DFT results

| formula | case | method | result |
|---|---|---|---|
| wz-GaN:Be,Hf with 4.17% Be and 4.17% Hf as percentages of all cation sites | stress-free, one quasi-random Ga44Be2Hf2N48 cell | r²SCAN+rVV10 | mean Bader charge of Ga 1.66 e; mean Bader charge of Be 1.73 e; mean Bader charge of Hf 2.34 e; mean Bader charge of N -1.69 e |
| B1-phase GaN with Zn occupying 37.5% and W occupying 12.5% of cation sites | stress-free, one quasi-random Ga24Zn18W6N48 cell | r²SCAN+rVV10 | mean Bader charge of Ga 1.70 e; mean Bader charge of Zn 1.17 e; mean Bader charge of W 2.56 e; mean Bader charge of N -1.61 e |
| zb-GaN:Zn,Ge with Zn on 12.5% and Ge on 12.5% of cation sites | stress-free, one quasi-random Ga36Zn6Ge6N48 cell | r²SCAN+rVV10 | mean Bader charge of Ga 1.66 e; mean Bader charge of Ge 2.06 e; mean Bader charge of Zn 1.11 e; mean Bader charge of N -1.64 e |